First-principles data

Task: estimate the r2SCAN result for tetragonal Co2CeAs2 in I4/mmm.
Answer: absorption of a small sphere in water (400 to 700 nm) 18 μm²/μm³ and absorption of a small sphere in water (700 to 1350 nm) 4.9 μm²/μm³

Task: estimate the r2SCAN result for orthorhombic ZnPtYLa in Amm2.
Answer: absorption of a small sphere in water (400 to 700 nm) 26 μm²/μm³ and absorption of a small sphere in water (700 to 1350 nm) 5.2 μm²/μm³

Task: estimate the r2SCAN result for cubic Ga4Ir4Sr3 in I-43m.
Answer: absorption of a small sphere in water (400 to 700 nm) 26 μm²/μm³ and absorption of a small sphere in water (700 to 1350 nm) 7.3 μm²/μm³

Q: What does r2SCAN give for orthorhombic AgPt2Mg5 in Pbam?
A: The absorption of a small sphere in water (400 to 700 nm) is 25 μm²/μm³ and the absorption of a small sphere in water (700 to 1350 nm) is 1.9 μm²/μm³.

Task: estimate the r2SCAN result for Ca2Cu4GaSi3 in P-4m2.
Answer: absorption of a small sphere in water (400 to 700 nm) 27 μm²/μm³ and absorption of a small sphere in water (700 to 1350 nm) 5.5 μm²/μm³

Task: estimate the r2SCAN result for orthorhombic PdYGe3 in Cmmm.
Answer: absorption of a small sphere in water (400 to 700 nm) 14 μm²/μm³ and absorption of a small sphere in water (700 to 1350 nm) 4.2 μm²/μm³

Task: estimate the r2SCAN result for tetragonal SnZn4Au3La2 in P-4m2.
Answer: absorption of a small sphere in water (400 to 700 nm) 20 μm²/μm³ and absorption of a small sphere in water (700 to 1350 nm) 5.3 μm²/μm³

Task: estimate the r2SCAN result for Ho2MgGe2 in P4/mbm.
Answer: absorption of a small sphere in water (400 to 700 nm) 11 μm²/μm³ and absorption of a small sphere in water (700 to 1350 nm) 5.0 μm²/μm³

Q: What does r2SCAN give for CaMg3In9 in C2/m?
A: The absorption of a small sphere in water (400 to 700 nm) is 6.5 μm²/μm³ and the absorption of a small sphere in water (700 to 1350 nm) is 1.9 μm²/μm³.

Task: estimate the r2SCAN result for Hf4NiAs in I422.
Answer: absorption of a small sphere in water (400 to 700 nm) 16 μm²/μm³ and absorption of a small sphere in water (700 to 1350 nm) 5.1 μm²/μm³

Q: What does r2SCAN give for orthorhombic Au2ScGe in Cmcm?
A: The absorption of a small sphere in water (400 to 700 nm) is 12 μm²/μm³ and the absorption of a small sphere in water (700 to 1350 nm) is 4.2 μm²/μm³.

Q: What does r2SCAN give for tetragonal Zn4Mg4La5 in I4/m?
A: The absorption of a small sphere in water (400 to 700 nm) is 20 μm²/μm³ and the absorption of a small sphere in water (700 to 1350 nm) is 4.8 μm²/μm³.